1. CrCo4Ga3 (Pmmm): PBEsol magnetic moment per atom 0.42 μB per atom; vs measured: CoCr0.25Ga0.75 (alloy): saturation moment per atom = 0.35 μB (0 K, quenched, bulk magnetic measurements)
2. Fe₃Al₄ (No. 139): PBEsol+DMFT highest long-lived on-site d-electron moment in the paramagnetic (PM) phase 1.331 μB, largest unscreened (instantaneous) d-shell local moment 2.084 μB, ratio of the quasiparticle effective mass to the band mass 3.225
3. Ti₄CuNi (No. 123), at 4 GPa: HSE06 volume per atom 14.5 Å³ per atom
4. Ba₃ZnN₂O (No. 123): TASK effective mass of electrons 0.55 m_0
5. HfMo₃N₂ (No. 99): HSE06 formation energy per atom -0.68 eV atom⁻¹
6. Sr₂Bi₂Se₇ (No. 74): SevenNet-0 (machine-learned potential) wavenumber of the lowest-lying optical phonon at the Brillouin zone centre (negative if imaginary) -115.3 cm-1
7. C₇H₅Br₂NO₂ (No. 2), at 3 GPa: rVV10 (remark: doubtful) effective mass of electrons 6.05 m_0
8. Pb₂Mg₄SSe₅ (No. 156), on the lattice of Pb2Cd4SSe5: HSE06 mean nearest-neighbour distance 2.690 Å, mean distance between the magnesium site and the 4 closest atoms 2.627 Å
9. LaMn2Si2C (P4/mmm), spins alternating (100) planes: r2SCAN DOS within ~0.4 eV of EF 0.492 states/eV per atom, maximum local spin moment 2.271 μB
10. SrLa₂SnO₆ (No. 148): LDA (remark: without LO-TO splitting) highest Γ-point phonon frequency 631 cm-1
11. Zn4InAlO7 (P63/mmc), -1.6% uniaxial strain along [1-100]: r2SCAN total energy per atom referenced to zero strain 1.380 meV/atom, uniaxial stress (tension positive) -2.390 GPa
12. TiAlO₃ (No. 62), +1.5% biaxial strain in the (001) plane: PBEsol+DMFT highest long-lived on-site d-electron moment in the paramagnetic (PM) phase 0.971 μB, largest unscreened (instantaneous) d-shell local moment 1.316 μB
13. FeCo₂Ni (No. 123): EAM (force field) wavenumber of the lowest-lying optical phonon at the Brillouin zone centre (negative if imaginary) 202.1 cm-1
14. TiPdAu (No. 107), -1% uniaxial strain along [110]: r2SCAN a-axis lattice constant 3.340 Å, c 8.565 Å, ρ 12.21 g cm⁻³, mean nearest-neighbour distance 2.710 Å, distance from palladium to the closest atom in its first coordination shell 2.691 Å, distance from Pd to its farthest first-shell neighbor 2.971 Å
15. P3-type NaVS₂, +2% uniaxial strain along [11-20], other dimensions held: LDA (remark: not the ground state) magnetic moment per atom 0.50 μB per atom
16. ordered Ta₀.₆Nb₀.₄C (No. 71): r2SCAN a-axis lattice constant 3.158 Å, lattice parameter b 4.475 Å, c 15.80 Å, ρ 11.73 g cm⁻³, mean nearest-neighbour distance 2.229 Å, distance from niobium to the closest atom in its first coordination shell 2.234 Å
17. BaScB₂O₆ (No. 148): SCAN (remark: doubtful: it includes the strain energy of another functional's geometry) formation energy per atom -3.00 eV atom⁻¹
18. Ca₂MgO₂I₂ (No. 12): HSE06+BSE spectral reflectance at 589 nm 13.88 %, n(589 nm) 2.187
19. Nb2RuAg3 (P63/mmc): HISS wavenumber of the lowest-lying optical phonon at the Brillouin zone centre (negative if imaginary) -96.04 cm-1
20. Sr₂Ti₂Sb₂OF₂ (No. 139): r2SCAN formation energy per atom -2.47 eV atom⁻¹
21. CsCl-type iron monosilicide, -0.5% uniaxial strain along [001]: r2SCAN DOS within ~0.2 eV of EF 0.278 states/eV per atom, total energy per atom referenced to zero strain 0.358 meV/atom, uniaxial stress (tension positive) -2.281 GPa
22. YbPd2Pt (P4/mmm), -1.6% biaxial strain in the (001) plane: r2SCAN a-axis lattice constant 4.037 Å, ρ 14.45 g cm⁻³, lattice strain Δd/d0 of the (001) planes 1.997 %
23. Ca2ZrO4 (I4/mmm): MGGAC calculated VBM–CBM gap 3.90 eV
24. Ga₂SeSTe (No. 9), +1.5% shear strain between [010] and [001]: r2SCAN calculated lowest direct bandgap 2.320 eV